diamond-cubic Ge (Fd-3m) with 3.12% of its atoms replaced by V (1.4×10²¹ cm⁻³), periodic array of neutral dopants, at the undoped r2SCAN lattice, no spin-orbit coupling, conduction band edge taken at L by r²SCAN (remark: not checked against measurements) -> projection of the CBM state onto V 2.4 %, conduction band edge spin splitting (minority minus majority) 0.021 eV
ZnO (P63mc) with V on 1.39% of the Zn sites (5.9×10²⁰ cm⁻³), periodic array of neutral dopants, at the undoped r2SCAN lattice, no spin-orbit coupling by TASK on r2SCAN geometries (remark: not checked against measurements) -> projection of the CBM state onto V 0.4 %, conduction band edge spin splitting (minority minus majority) 0.019 eV